Calculated properties

With r2SCAN+rVV10, we obtain for C14H9IN4O2 in P21 a volume of 10.9 Å3/atom.
With DFT (r2SCAN), we obtain for ordered La2Sn0.5Si0.5 in P21/m a D_calc of 6.21 g/cm^3.